Simulation summary

crystal, system, theory, remark, result
parallel bilayer of H-MoTe2 in AbA AbA stacking, "biaxially strained by -2%, stacking written from the bottom layer up, anion sites capitalized", optB86b-vdW, not checked against measurements; sensitive to the choice of valence shells, ΔE_tot w.r.t. AbA BcB stacking 82.54 meV per unit cell; distance from the top atomic plane of the lower layer to the bottom atomic plane of the upper layer 4.172 Å
monolayer H-WSTe (S-W-Te from bottom to top) on monolayer WSe₂ with AbA CaC stacking, "stacking notation starts at the bottom, capitals mark anions, common in-plane lattice imposed on the layers", RPA@PBEsol on r²SCAN+rVV10 geometries, "not checked against measurements; sensitive to the layer spacing, which this method didn't relax", ΔE_tot w.r.t. AbA BcB stacking 7.99 meV per unit cell